Calculated properties

orthorhombic ZnScRhO4 in Imma
functional: r²SCAN
mean longitudinal polar phonon: 61 meV

cubic Na6O(SO4)2 in Fm-3m, T = 300 K
functional: r²SCAN
median free path (heat carriers): 9.0 nm
median speed (heat carriers): 2.9 km/s
median lifetime (heat carriers): 2.7 ps